{"compound": "Mg2PdAu4Zn", "space_group": "P4/mmm", "system": "Hg substituting for Au, 1 in 16", "method": "DFT (PBEsol)", "average DOS within approximately ±0.4 eV of the Fermi level [states/eV per atom]": 0.300}
{"compound": "TaPt6Ga", "space_group": "P4/mmm", "system": "neutral vacancy on the Pt sublattice (V_Pt) (next to 4 Ga and 8 Pt), 32-atom simulation cell", "method": "r2SCAN+SOC", "average DOS within approximately ±0.4 eV of the Fermi level [states/eV per atom]": 0.311}
{"compound": "HfPd6In", "space_group": "P4/mmm", "system": "neutral Pd on the Hf site (Pd_Hf), 32-atom simulation cell", "method": "hybrid DFT (HSE06)", "average DOS within approximately ±0.4 eV of the Fermi level [states/eV per atom]": 0.391}
{"compound": "BaPd3Ga2", "space_group": "P6/mmm", "system": "neutral vacancy on the Ba sublattice (V_Ba), 36-atom simulation cell", "method": "rev-vdW-DF2", "average DOS within approximately ±0.4 eV of the Fermi level [states/eV per atom]": 0.316}